DFT results

Compound; Symmetry; Functional; Surface formation energy [J/m2]
Ca4Ag3Zn(110) surface; Pmm2, orthorhombic; r2SCAN; 0.68